Simulation summary

## NiWO4 (space group P21/c), (010) surface, 9.3 Å film
PBEsol+DMFT results
largest lasting moment of a d shell in the paramagnet: 1.869 μB
largest instantaneous moment of a d shell: 1.911 μB

## ZrCoPt2(100) surface (space group I4/mmm, no. 139), 3.9 Å thick film
PBEsol results
work function: 4.39 eV

## SO3 (space group P21/c, no. 14), Cu substituting for S, dopant: Cu, 12.5%
MS-PBEl results
net spin moment of the cell: 3 μB
largest spin moment on one atom: 1.078 μB

## Mo4CdGeC2 (space group Amm2)
PET-MAD-S 1.6 (machine-learned potential) results
volume: 14.0 Å³ per atom

## Ga4Te2SeS, neutral Ga-site vacancy (site 6 of 8) in a sheet, pure-element reservoirs, 32-atom supercell
PBEsol results
defect formation energy: 1.92 eV

## Zn2STe (space group Cm, no. 8), Se substituting for Te (site 2 of 3), 1/9 substitution
PBEsol results
substitution energy: -0.76 eV

## Sr2CoVO6 (space group Fm-3m, no. 225)
SG4 results
longitudinal speed of sound in a polycrystal: 7.487 km/s
transverse speed of sound in a polycrystal: 4.223 km/s
elastic Debye temperature: 634.4 K

## CrMnAs (space group P4/nmm, no. 129)
r2SCAN results
density of states within about 0.4 eV of the Fermi level: 0.642 states/eV per atom
largest spin moment on one atom: 3.433 μB
experimental value: CrMnAs (Cu2Sb type, P4/nmm): ordered moment = 3.14 μB (for Mn, M(II) site, mainly Mn)

## BaSrNiF6 (space group P3m1, no. 156)
HSE06 results
volume: 13.7 Å³ per atom

## BaMg6Ag2 (space group P4/mmm, no. 123), neutral Ag-site vacancy, pure-element reservoirs, 36-atom supercell
PBEsol results
defect formation energy: 0.86 eV

## Lu3Sc3Al2N (space group Fmm2, no. 42)
N12 results
energy of formation: -0.58 eV per atom

## Zr2HF (space group P-4m2, no. 115)
LDA results
density of states within about 0.4 eV of the Fermi level: 0.505 states/eV per atom

## wolframite-type NiMoO4 (space group P2/c, no. 13), Ca substituting for Mo, dopant: Ca, 12.5%
r2SCAN results
remark: not the ground state
net spin moment of the cell: 12 μB
largest spin moment on one atom: 1.621 μB

## GeBi2Sb2Te7 (space group P-3m1, no. 164), Cl substituting for Te (next to 3 Sb), 1/21 substitution
TPSS results
calculated widest gap near the Fermi level: 0.304 eV
calculated gap between filled and empty levels: 0.000 eV

## HfZrCTe (space group P63mc), I substituting for Te, 1 in 8
BEEF-vdW results
remark: doubtful: it includes the strain energy of another functional's geometry
substitution energy: 0.88 eV

## Cd2Hg2SSe3(11-20) surface (space group P3m1, no. 156), 8.6 Å thick film
HISS results
calculated smallest direct gap: 2.289 eV

## TiFeSi(010) surface (space group Pnma, no. 62), 3.9 Å thick film
r2SCAN results
remark: doubtful: it includes the strain energy of another functional's geometry
surface energy: 2.56 J/m²

## BaYAgS2Se (space group Cmcm, no. 63), Sb substituting for Se, 1/6 substitution
vdW-DF2 results
remark: doubtful: the moment doesn't fit the electron count, so bands are partly filled on this k-mesh
net spin moment of the cell: 0.709 μB
largest spin moment on one atom: 0.287 μB

## Co2Pt3Ni4 (space group C2/m, no. 12)
PBEsol results
net moment: 0.84 μB per atom

## WCo5Pt6(010) surface (space group Cmmm, no. 65), 11.3 Å thick film
r2SCAN results
mean distance to the nearest neighbour: 2.641 Å
distance between the film's outermost nuclei: 9.618 Å
shortest distance between two atoms: 2.622 Å

## ScHfAs (space group P4/nmm, no. 129)
HSE06 results
density of states within about 0.4 eV of the Fermi level: 0.542 states/eV per atom

## PdNiIn2 (space group Fm-3m, no. 225), neutral Ni on the Pd site, pure-element reservoirs, 32-atom supercell
HSE06 results
remark: doubtful: it includes the strain energy of another functional's geometry
defect formation energy: 0.96 eV

## Pb5CdS6(010) surface (space group C2/m, no. 12), 12.3 Å thick film
HISS+SOC results
ionization potential: 5.25 eV

## Cs4RbCuSb2 (space group R-3m, no. 166)
PET-OMAD-S (machine-learned potential) results
energy of formation: -0.34 eV per atom

## Ti2WMoTe8 (space group Pmm2), Ta substituting for Mo, 1 in 4
rVV10 results
substitution energy: -0.35 eV

## Ni3AuO (space group Pm-3m, no. 221), Cl substituting for O, 1/7 substitution
r2SCAN results
density of states within about 0.4 eV of the Fermi level: 1.191 states/eV per atom

## In4Ga2As3Sb3 (space group P1, no. 1), neutral Ga on the Sb site (next to 1 Ga and 3 In), pure-element reservoirs, 36-atom supercell
PBEsol results
remark: doubtful
defect formation energy: 1.07 eV

## Si7CGe6 (space group R3, no. 146), Al substituting for Si (site 3 of 3), 1/14 substitution
AM05 results
calculated widest gap near the Fermi level: 0.368 eV
calculated gap between filled and empty levels: 0.000 eV

## Ta3Ru4Al(11-20) surface (space group R-3m, no. 166), 8.7 Å thick film
r2SCAN results
calculated band gap: 0.00 eV

## UNCl (space group P4/nmm, no. 129)
PBEsol+U results
remark: doubtful
density of states within about 0.4 eV of the Fermi level: 0.037 states/eV per atom
spin polarisation near the Fermi level: 97.32 %

## MAX-phase Ti2AlN(10-10) surface, 7.7 Å thick film
PBEsol results
work function: 3.95 eV

## NbCrN (space group P4/nmm), Hf substituting for Nb, 1 in 8
PBEsol results
substitution energy: -0.98 eV